Computed values

B2GP-PLYP-D3(BJ)//ωB97X-D3(BJ) predicts that gas-phase Br⁺ formation via e⁻ + GaBr → Ga + Br⁺ + 2e⁻ (remark: not checked against measurements) has a thermochemical threshold energy at 0 K of 15.86 eV.